Crystal & System & Method & Mean length of the bonds involved in the stretch [Å] & Cartesian force constant of the bonded pair projected onto the bond axis [eV/Å²] \\
\hline
α-cristobalite SiO2(101) with 4.9 single silanols per nm² & band of the Hf-O stretch of O bonded to C and Hf (mixed with the O-C stretch of CH3 bonded to O; 2 modes per cell) at the reacting site before the step O-Hf(OMe)3* → O-HfH(OMe)2* + H2C=O (earlier: Hf(OMe)4 monomer binds at O-H and loses OMe as MeOH), 1.6 nm² cell & r2SCAN+rVV10 & 1.953 & 20.1 \\